compound; method; computed least direct gap [eV]; computed band gap with spin-orbit coupling [eV]; density [g/cm³]; energy above competing phases [meV/atom]; experimental value
pyrochlore In2Ge2O7; HSE06; 3.17; 3.15; 7.05; 30; In2Ge2O7 (C2/m): band gap 4.43 eV